DFT results

Gd substituting for Hf paired with an O vacancy at the 180° domain wall on (010) in polar orthorhombic (Pca2₁) Hf0.5Zr0.5O2 (with the tetragonal pattern reversed and the polar layers in register, which is locally Pbca, cations ordered in planes that alternate along c, charge +1, defect at (0, 0, 0) and (0.25, -0.25, -0.25) of the non-polar parent's cell, 3-fold O site, one defect per 53 Å² of wall) was studied in r2SCAN+rVV10 (remark: the defect changes its form as the wall passes), where its shortest bond length of Gd at its most favorable position at the domain wall equals 2.27 Å, its Bader charge of Gd at its most stable site at the domain wall equals 2.23 e, its smallest Gd bond length, lower-energy domain equals 2.27 Å and its QTAIM (Bader) net charge of Gd in its favored domain equals 2.23 e.